DFT results

## IGZO (P2/m, #10), oxygen-aluminum pair (O_i–Al_Zn), ordered cation arrangement, net magnetization 0 μB (q = +1), 1 μB (q = 0), local-minimum rather than ground-state structure for q = +1
DD-r²SCAN results
remark: a lower electronic state was found; one charge is never the lowest (negative U); such barriers missed their lab check, and real ones can be far lower
classical hole-capture energy barrier from the crossing of the configuration-coordinate curves, initial charge 0: 0.03 eV

## silicon, zinc-sulfur pair (ZnSi–SSi), total spin moment of 1 μB in the +1 charge state and 0 μB in the 0 charge state
DD-r²SCAN results
remark: the carrier changes its orbital on the way; from an extrapolated curve; such barriers missed their lab check, and real ones can be far lower
classical barrier for electron capture at charge state +1 (configuration-coordinate diagram): 1.55 eV
Marcus barrier for conduction-band electron capture by the +1 charge state: 2.40 eV
classical hole-capture energy barrier from the crossing of the configuration-coordinate curves, initial charge 0: 0.01 eV
Marcus barrier for valence-band hole capture by the 0 charge state: 0.01 eV